Calculated properties

- In4AlAsSb4 in R3m: r2SCAN meta-GGA V/N 32.7 Å3/atom
- half-Heusler TiPtGe in F-43m, +0.75% uniaxial strain parallel to [110]: B1WC theoretical direct band gap 2.677 eV
- TiIrP in F-43m: PET-OMAD-S (machine-learned potential) V/N 15.8 Å3/atom
- BaMn2Sn2 in I4/mmm, under +1.5% shear between [100] and [001]: MACE-MPA-0 (machine-learned potential) (remark: without LO-TO splitting) highest Γ-point phonon frequency 167 1/cm
- Ca2Pt2Cd in C2/m: PET-OMAD-S (machine-learned potential) V/N 21.7 Å3/atom
- Y2Sc2As3S in Cmmm: HSE06 hybrid DFT V/N 21.9 Å3/atom
- ordered Ge1.5Si1.5C in Pmm2, under 4.5 GPa: DFT-LDA V/N 15.0 Å3/atom
- La2YAlN in P4/mmm: PET-OMAD-S (machine-learned potential) θ_D from elastic constants 275.3 K
- Zr2VC2N in I4/mmm: r2SCAN meta-GGA ρ_calc 6.329 g/cm3, average distance from each atom to its closest neighbor 2.119 Å, a 3.267 Å, cell length c 13.35 Å, average of the 6 shortest interatomic distances from the V site 2.240 Å
- InYO2 in P63/mmc: DFT-LDA elastic tensor component C33 280.4 GPa, elastic tensor component C44 25.12 GPa, ν (Hill average) 0.352, polycrystalline P-wave velocity 5.348 km/s, speed of sound (shear waves, polycrystal) 2.556 km/s, θ_D from elastic constants 338.2 K
- Ag2HgSiTe4 in I-42m: PET-OMAD-S (machine-learned potential) G_H 14.03 GPa, Hill Young's modulus E_H 38.12 GPa, elastic tensor component C11 57.05 GPa, elastic tensor component C12 39.13 GPa, elastic tensor component C13 38.69 GPa, elastic tensor component C33 56.38 GPa
- Al2CO in R-3m: HSE06 hybrid DFT V/N 9.9 Å3/atom
- LuSeF in P63/mmc: HSE06 hybrid DFT theoretical direct band gap 2.921 eV
- Rb3ReO4 in I-42m, in the unit cell of Cs3ReO4: DFT-LDA theoretical direct band gap 1.894 eV
- V4Se4BrCl3 in Cm: HSE06+D3(BJ) electron band mass 1.19 m₀
- Sc3YAl8 in P3m1: r2SCAN meta-GGA electron-phonon resistivity at 300 K 19.8 μΩ-cm
- Nb4Se3S5 in Cm: HSE06+D3(BJ) formation energy per atom -1.11 eV atom⁻¹
- rocksaline MgMoN2, -0.8% uniaxial strain parallel to [11-20]: r2SCAN meta-GGA ΔE vs. the undeformed cell 1.071 meV atom⁻¹, σ_uniaxial (tensile > 0) -4.221 GPa
- Sc4GaAlN6 in Amm2: GGA-PBEsol lowest Γ-point phonon frequency excluding acoustic modes (imaginary reported as negative) 96.65 1/cm
- LaYO3 in C2/m: vdW-DF2 (remark: doubtful: the cell and its end members may not have kept one structure) excess enthalpy over a mechanical mixture of C2/m Y2O3 and C2/m La2O3 24.18 meV atom⁻¹
- KCsO in P4/nmm: r2SCAN meta-GGA lowest Γ-point phonon frequency excluding acoustic modes (imaginary reported as negative) -48.60 1/cm
- TaNbWMo in P4mm: GGA-PBEsol theoretical band gap 0.00 eV
- MgIn2O4 in Cmcm: DFT-LDA (remark: doubtful: it includes the strain energy of another functional's geometry) formation energy per atom -2.25 eV atom⁻¹
- Nb3Au in Pm-3n, -1.5% (111) biaxial strain: DFT-LDA N(E) within ~0.2 eV of E_F 1.331 states/eV per atom, ΔE vs. the undeformed cell 5.251 meV atom⁻¹, ⟨σ_∥⟩ (tension positive) -3.461 GPa